Calculated properties

Task: estimate the optB88-vdW result for Na$_{6}$H$_{4}$IBr (space group C2/m).
Answer: orientationally averaged effective hole mass (harmonic average) 0.698 m_0

Task: estimate the r2SCAN result for CsLiZnSe$_{2}$ (space group I$\bar{4}$m2).
Answer: orientationally averaged effective hole mass (harmonic average) 0.638 m_0

Q: What does PBEsol give for MgCd2ZnS2O2 (space group Pm)?
A: The orientationally averaged effective hole mass (harmonic average) is 0.443 m_0, the isotropic shear modulus μ (Hill approximation) is 19.91 GPa, the polycrystalline Young's modulus (Hill) is 55.41 GPa, the ω$_{max}$(Γ) of the simulation cell is 552.0 1/cm, the enthalpy of mixing ΔH$_{mix}$ from the Pm end members MgCd$_{2}$ZnO$_{4}$ and MgCd$_{2}$ZnS$_{4}$ is 3.453 meV per atom and the Poisson's ratio (Hill) is 0.391.

Task: estimate the r2SCAN result for K$_{2}$PtO$_{2}$ (space group Cmc2$_{1}$) (remark: doubtful).
Answer: orientationally averaged effective hole mass (harmonic average) 2.270 m_0

Task: estimate the MVS result for K$_{2}$LaTlI$_{6}$ (space group R3).
Answer: orientationally averaged effective hole mass (harmonic average) 1.492 m_0

Q: What does r2SCAN give for RaNaSF (space group P4/nmm)?
A: The orientationally averaged effective hole mass (harmonic average) is 1.191 m_0.

Task: estimate the optB86b-vdW result for Cd$_{4}$PbS$_{4}$Se (space group R3m).
Answer: orientationally averaged effective hole mass (harmonic average) 0.389 m_0

Task: estimate the PBEsol result for CaLiRbSe₂ (space group I-4m2, #119).
Answer: orientationally averaged effective hole mass (harmonic average) 1.489 m_0, isotropic shear modulus μ (Hill approximation) 5.30 GPa, polycrystalline Young's modulus (Hill) 14.44 GPa, elastic modulus C$_{11}$ 38.90 GPa and elastic modulus C$_{12}$ 11.15 GPa

Task: estimate the LDA result for BeCuGaSe$_{3}$ (space group Cm) (remark: doubtful).
Answer: orientationally averaged effective hole mass (harmonic average) 0.819 m_0

Task: estimate the PBEsol result for GaAl$_{4}$P$_{5}$ (space group I$\bar{4}$).
Answer: orientationally averaged effective hole mass (harmonic average) 0.318 m_0, isotropic shear modulus μ (Hill approximation) 46.91 GPa, polycrystalline Young's modulus (Hill) 119.2 GPa, elastic modulus C$_{11}$ 139.5 GPa and elastic modulus C$_{12}$ 54.92 GPa

Task: estimate the rVV10 result for H2AlBr5 (space group P1) (remark: doubtful).
Answer: orientationally averaged effective hole mass (harmonic average) 1.472 m_0

Q: What does GAM give for Na5InO4 (space group C2/m) (remark: doubtful)?
A: The orientationally averaged effective hole mass (harmonic average) is 2.144 m_0.

Task: estimate the r2SCAN+D4 result for AlAsSiSe (space group P3m1).
Answer: orientationally averaged effective hole mass (harmonic average) 0.402 m_0

Q: What does r2SCAN+rVV10 give for SrLa$_{2}$PbO$_{6}$ (space group R$\bar{3}$)?
A: The orientationally averaged effective hole mass (harmonic average) is 1.112 m_0.

Task: estimate the WC result for CsH$_{2}$I (space group Pmmn) (remark: doubtful).
Answer: orientationally averaged effective hole mass (harmonic average) 1.532 m_0

Q: What does mBEEF give for Cs2Ca2AsSb (space group P4mm) (remark: doubtful)?
A: The orientationally averaged effective hole mass (harmonic average) is 3.452 m_0.

Q: What does r2SCAN give for Cs$_{2}$Mg$_{2}$SnTe$_{4}$ (space group C2/m)?
A: The orientationally averaged effective hole mass (harmonic average) is 0.802 m_0.

Task: estimate the LDA result for Rb$_{2}$KTeH (space group P4/mmm).
Answer: orientationally averaged effective hole mass (harmonic average) 0.621 m_0

Q: What does AM05 give for CsB$_{3}$S$_{5}$ (space group P1) (remark: doubtful)?
A: The orientationally averaged effective hole mass (harmonic average) is 1.972 m_0.

Task: estimate the r2SCAN result for Ba2SrZnS4 (space group Cmmm).
Answer: orientationally averaged effective hole mass (harmonic average) 0.562 m_0

Q: What does PBEsol give for SiC$_{3}$O$_{8}$ (space group C2)?
A: The orientationally averaged effective hole mass (harmonic average) is 1.784 m_0, the isotropic shear modulus μ (Hill approximation) is 89.83 GPa, the polycrystalline Young's modulus (Hill) is 201.5 GPa, the ω$_{max}$(Γ) of the simulation cell is 1229 1/cm, the enthalpy of mixing ΔH$_{mix}$ from the P41212 end members SiO$_{2}$ and CO$_{2}$ is 31.46 meV per atom and the Poisson's ratio (Hill) is 0.122.

Q: What does PBEsol give for SnGeSeTe (space group R3m)?
A: The orientationally averaged effective hole mass (harmonic average) is 0.201 m_0.

Q: What does r2SCAN give for AgLiHgSiTe$_{4}$ (space group I$\bar{4}$) (remark: doubtful)?
A: The orientationally averaged effective hole mass (harmonic average) is 0.297 m_0.

Q: What does r2SCAN give for Cu$_{2}$HfSTe$_{2}$ (space group C2/m)?
A: The orientationally averaged effective hole mass (harmonic average) is 0.326 m_0.